DFT results

clean Ru(0001) vs. SiOCH modelled as methylated a-SiO2 with 2.8 Si-CH3/nm² and 1.4 OH/nm², initial uptake of bis(ethylcyclopentadienyl)ruthenium after the inhibitor acetic acid (100 Pa; a layer with a one-molecule gap in each cell wherever it stays, which leaves SiOCH with none), precursor partial pressure 10 Pa; transition-state theory on rev-vdW-DF2//r2SCAN+rVV10 (no better than guessing on published processes) (remark: this method missed its lab check on sticking probabilities; first steps on ideal surfaces, not a film's selectivity; one patch of a glass that a learned potential made; the limits are for a further step that takes 1 s or no time; the slab may have a lower form; this approach missed its lab check on selectivity; uptake on Ru(0001) is rough; uptake on SiOCH may be too high); minimum log10 ratio of the uptake rate on Ru(0001) to that on SiOCH at 150 °C: 7.2; log10(uptake rate on Ru(0001) / uptake rate on SiOCH) at 150 °C, upper limit: 10.2